Simulation summary

Crystal	System	Functional	Remark	Initial-state Zn 1s core-level binding energy shift relative to the Zn average in the defect-free film [eV]	ΔE$_B$(Zn 1s, initial state) with respect to the same site in the defect-free cell [eV]
low-density amorphous structure of InGaZnO$_4$ at 5.53 grams per cubic centimetre	Zn atom (bonded to 4 O; 3.29 Å from the defect) at an O vacancy holding one H (charge +1; as H on metal; the missing O was bonded to 1 In and 2 Ga; nearest metals Ga at 1.8 Å, Ga at 1.8 Å, In at 2.2 Å, Zn at 3.4 Å and In at 3.4 Å)	r2SCAN	not checked against measurements; a learned potential made the glass; without the cell's charged background, about 0.2 eV higher per unit of positive charge; with the core hole its sign may differ	0.01	0.04